DFT results

| Formula | Case | Theory | Remark | Core-level O 1s binding-energy shift (relative to the mean line inside the amorphous In3GaZn2O8 without the defect) [eV] | Initial-state part of the O 1s shift (relative to the mean line inside the amorphous In3GaZn2O8 without the defect) [eV] | Final-state (screening) part of the O 1s shift (relative to the mean line inside the amorphous In3GaZn2O8 without the defect) [eV] |
|---|---|---|---|---|---|---|
| a-Al2O3 on a-In3GaZn2O8 | O atom (bonded to 1 H at 0.98 Å, 1 Zn at 1.99 Å and 1 In at 2.15 Å; bonded to the added H; 1.5 Å into the amorphous In3GaZn2O8 from the interface) at an O vacancy with added 2 H (charge +4; 2.0 Å into the amorphous In3GaZn2O8 from the interface) in a stack | PBEsol ΔSCF on HSE06 geometries | atoms' shifts narrowly missed their lab check; one small model of the interface; includes a wider rearrangement of the stack; the passivant doesn't stay bonded at the defect; a final state kept from drawing electrons into an empty level | 1.91 | 1.10 | 0.81 |